compound & space group & system & theory & remark & result \\
\hline
isolated SnO$_{2}$(110) slab of 2 cation planes built from the α-PbO$_{2}$-like Pbcn phase & - & indexed on a 4.7 × 5.7 × 5.2 Å cell, bare & one-shot HSE06 on r²SCAN+rVV10 orbitals and geometries & this method missed its lab check; the k-mesh can miss a band edge & IP (bulk VBM, average of both sides) 8.94 eV \\
layer of P adatoms on the Al-terminated (100) surface of NiAl & - & 1.0 nm² cell & rev-vdW-DF2 & not checked against measurements & average formation energy per adsorbate at a coverage of 14.1 nm⁻², relative to gas-phase PH$_{3}$ and H$_{2}$ -0.64 eV \\
gas-phase ion-pair formation e⁻ + SePhCl → SeCl⁻ + Ph⁺ + e⁻ & - & - & B2GP-PLYP-D3(BJ)//ωB97X-D3(BJ) & not checked against measurements & thermodynamic threshold (T = 0 K) 8.95 eV \\
monoclinic HfO$_{2}$(001) after amination, bearing bridging NH$_{2}$ at 3.8 nm⁻² and bridging OH at 3.8 nm⁻² & - & band of the symmetric Hf-N stretch of NH bonded to two Hf and Mo (mixed with the antisymmetric Hf-O stretch of O bonded to two Hf and Mo; one mode per cell) at the reacting site after the step N-H* + MoO2Cl2 → N-MoO2Cl* + HCl, 1.1 nm² cell & DFT-PBEsol & not checked against measurements; the product may have lower forms; less sure, as it couples to atoms that were held; rough, from few k-points & per-cell infrared absorption intensity summed over x and y in the surface plane 440 km/mol \\
pristine anatase TiO$_{2}$(101) & - & Mo atom (bonded to 6 F, and to O of the surface) of intact adsorbed MoF6, coverage 0.86 per nm² & PBEsol ΔSCF on r²SCAN+rVV10 geometries & not checked against measurements; at best metastable, as a reacted form is lower; less sure, as electrons probably drifted into a level that the hole pulls down; less sure for a transition metal in a compound & Mo 3d5/2 binding energy shift relative to Mo bonded to 6 F in gas-phase MoF$_{6}$ -3.24 eV \\
wurtzite zinc(II) oxide & P6$_{3}$mc & Bi$_{\mathrm{Zn}}$ defect, charge +2, spin 1/2, about C3v symmetry & DD-PBE0 on HSE06 geometries & - & total spin-up minus spin-down population of the Bi atoms 0.14 electrons; total spin-up minus spin-down population of the O atoms 0.82 electrons; total spin-up minus spin-down population of the Zn atoms 0.04 electrons \\
initially bare α-Al2O3(1-102), after replacing 4.1 O per nm² by S & - & reaction O(surface) + 1/2 S2(g) → S(surface) + 1/2 O2(g), 1.22 nm² cell & HSE06//r²SCAN+rVV10 & not checked against measurements & coverage-averaged reaction energy, 0 → this coverage 2.32 eV \\
amorphous In-Ga-Zn oxide (In:Ga:Zn = 5:1:3) & - & O atom (bonded to 2 In and 2 Zn; 2.97 Å from the defect) at interstitial H (charge +1; as a hydroxyl; nearest metals In at 2.5 Å, In at 2.6 Å, Zn at 2.6 Å, In at 2.7 Å and Zn at 2.7 Å) & HSE06 on r²SCAN geometries & such values missed their lab check; a learned potential made the glass & ¹⁷O C_Q 2.91 MHz \\